First-principles data

formula	symmetry	case	theory	result
Pu<sub>2</sub>Na<sub>3</sub>F<sub>8</sub>	Cmmm	-	r2SCAN+U	avg. Bader vol. (Na) 8.0 Å3; avg. Bader vol. (Pu) 19.7 Å3; avg. Bader vol. (F) 14.8 Å3
C<sub>5</sub>H<sub>3</sub>CuIN<sub>3</sub>S	P2<sub>1</sub>/c	-	r2SCAN+rVV10	ΔE<sub>f</sub> 0.13 eV/atom
Au<sub>12</sub>Cu<sub>5</sub>Sr<sub>2</sub>	R-3m	-	r2SCAN meta-GGA	absorption cross section per particle volume (C<sub>abs</sub>/V) for a small sphere immersed in water, 400 to 700 nm 27 μm²/μm³; absorption cross section per particle volume (C<sub>abs</sub>/V) for a small sphere immersed in water, 700 to 1350 nm 3.4 μm²/μm³
BaPd2AuP	P4/nmm	-	r2SCAN meta-GGA	closest Pd–P contact distance 2.44 angstrom; closest Au–P contact distance 2.47 angstrom; closest Ba–Au contact distance 3.22 angstrom
Al<sub>2</sub>Au<sub>3</sub>Cu<sub>4</sub>	P-1	-	r2SCAN meta-GGA	absorption cross section per particle volume (C<sub>abs</sub>/V) for a small sphere immersed in water, 400 to 700 nm 22 μm²/μm³; absorption cross section per particle volume (C<sub>abs</sub>/V) for a small sphere immersed in water, 700 to 1350 nm 2.6 μm²/μm³
Al<sub>4</sub>Pt<sub>2</sub>Y	Pnma	-	r2SCAN meta-GGA	atomic volume 17.3 Å3/atom
Mg<sub>9</sub>LaCa<sub>2</sub>	R-3m	-	r2SCAN meta-GGA	interband imaginary permittivity ε″ at 3 eV 7.2; interband imaginary permittivity ε″ at 5 eV 2.5
C<sub>18</sub>H<sub>16</sub>Cl<sub>2</sub>N<sub>4</sub>O<sub>2</sub>S<sub>2</sub>	P-1	-	r2SCAN+rVV10	elastic modulus c<sub>24</sub> 11.2 GPa; elastic modulus c<sub>25</sub> -1.1 GPa; elastic modulus c<sub>26</sub> 3.9 GPa; elastic modulus c<sub>34</sub> 6.4 GPa; elastic modulus c<sub>35</sub> -2.2 GPa; elastic modulus c<sub>36</sub> -1.5 GPa
Cs4RbU3O12	Im-3m	-	r2SCAN meta-GGA	cesium electric field gradient (V<sub>zz</sub>) 7.22 ×10²¹ V/m²; Cs-site field-gradient asymmetry parameter 0.00; magnitude of the Cs quadrupole coupling constant 0.599 MHz; Cs NQR frequency ν<sub>NQR</sub> (highest line) 0.128 MHz; rubidium electric field gradient (V<sub>zz</sub>) 0.00 ×10²¹ V/m²
BaLa4Al5	P4/mmm	-	r2SCAN meta-GGA	barium 5p occupation number per atom 5.9; centroid of the occupied Ba 5p PDOS (E<sub>F</sub> = 0) -13.91 eV; lanthanum 5d occupation number per atom 2.3; centroid of the occupied La 5d PDOS (E<sub>F</sub> = 0) -1.88 eV; lanthanum 4f occupation number per atom 0.2; centroid of the occupied La 4f PDOS (E<sub>F</sub> = 0) -0.98 eV
FeMn<sub>7</sub>Ca<sub>6</sub>Sr<sub>2</sub>O<sub>24</sub>	Amm2	-	r2SCAN+U	manganese 3d occupation number per atom 4.8; centroid of the occupied Mn 3d PDOS (E<sub>F</sub> = 0) -4.39 eV; iron 3d occupation number per atom 5.6; centroid of the occupied Fe 3d PDOS (E<sub>F</sub> = 0) -5.79 eV; oxygen 2p occupation number per atom 5.1; centroid of the occupied O 2p PDOS (E<sub>F</sub> = 0) -2.69 eV
Ti2NbGe6	C222	-	r2SCAN meta-GGA	average QTAIM charge of Ti 1.28 e; average QTAIM charge of Nb 0.93 e; average QTAIM charge of Ge -0.58 e
FeP<sub>2</sub>O<sub>7</sub>	C2/m	-	HSE06 hybrid DFT	largest absolute integrated magnetization in any Fe atomic sphere 4.03 μ_B; largest absolute integrated magnetization in any O atomic sphere 0.57 μ_B
Ni(SCN)<sub>2</sub> (nickel dithiocyanate)	C2/m	-	r2SCAN+rVV10	magnetic moment 0.00 μB per atom
Pt<sub>3</sub>Ca<sub>4</sub>	R-3m	-	r2SCAN meta-GGA	closest Ca–Pt contact distance 2.99 angstrom
SbNH<sub>3</sub>F<sub>6</sub>	C2/c	121Sb Mössbauer spectrum	r2SCAN+rVV10	average isomer shift relative to InSb 10.11 mm/s
Y<sub>2</sub>CeNa<sub>3</sub>O<sub>6</sub>	C2/m	-	r2SCAN+U	oxygen 2p occupation number per atom 5.0; VBM-referenced center of mass of the occupied O 2p partial DOS -4.28 eV
PtPdF<sub>6</sub>	P2<sub>1</sub>/c	-	r2SCAN meta-GGA	electron effective mass perpendicular to the ab plane 1.9 m_e; electron effective mass along the a axis 3.6 m_e; electron effective mass along b 4.7 m_e
ScLiOS	P2<sub>1</sub>/c	-	HSE06 hybrid DFT	calculated bandgap 3.94 eV
In<sub>5</sub>CuY	P4/mmm	-	r2SCAN meta-GGA	ΔE<sub>f</sub> -0.30 eV/atom
InMgCsCl<sub>6</sub>	P312	-	r2SCAN+rVV10	cesium 5p occupation number per atom 6.0; VBM-referenced center of mass of the occupied Cs 5p partial DOS -5.65 eV; indium 5s occupation number per atom 0.8; VBM-referenced center of mass of the occupied In 5s partial DOS -5.70 eV; indium 5p occupation number per atom 1.4; chlorine 3p occupation number per atom 5.6
Zn<sub>2</sub>Cu<sub>5</sub>Ti	I4/mmm	-	r2SCAN meta-GGA	atomic volume 12.6 Å3/atom
RbHIF7	P-1	-	r2SCAN shifted to the HSE06 gap	direct absorption onset at α = 1 μm⁻¹ 6.50 eV; calculated absorption edge offset above E<sub>g</sub> 0.03 eV; direct absorption onset at α = 10 μm⁻¹ 6.53 eV; linear absorption coefficient (direct transitions, 589 nm) 0.00 per μm; ideal solar cell efficiency for a 0.5 μm thick absorber with direct absorption only 0.0 %
Pu<sub>2</sub>YK<sub>3</sub>S<sub>6</sub>	C2/m	-	r2SCAN+rVV10	atomic volume 26.4 Å3/atom